DFT results

* fluorinated wurtzite ZnO(10-10) with 11.9 F per nm², surface Zn atom (bonded to 3 F and O, and to O of the adsorbate; 1.2 Å below the adsorbate-free surface's top heavy atom) beside intact adsorbed HCOOH, adsorption density 0.75 nm⁻²: r²SCAN ΔSCF on r²SCAN+rVV10 geometries (remark: its lab check passed, but had no case like this; the surface is metastable, as it has a lower form; at best metastable, as a reacted form is lower) core-level Zn 2p3/2 binding-energy shift (relative to the substrate's own line) 0.47 eV, initial-state part of the Zn 2p3/2 shift (relative to the substrate's own line) -0.51 eV, final-state (screening) part of the Zn 2p3/2 shift (relative to the substrate's own line) 0.98 eV